| crystal | method | remark | result |
|---|---|---|---|
| diffusion of the Al self-interstitial in bulk CsCl-type IrAl | RPBE | not checked against measurements | migration energy 0.50 eV |
| diffusion of the N vacancy along the (11-22) twin boundary in WC-type TaN | RPBE | not checked against measurements | migration barrier along [1-100] 2.31 eV; migration barrier along [11-2-3] 2.23 eV; minimum migration barrier over directions, relative to the bulk value -1.53 eV; migration barrier in the easiest direction minus the bulk's, plus the segregation energy -2.92 eV |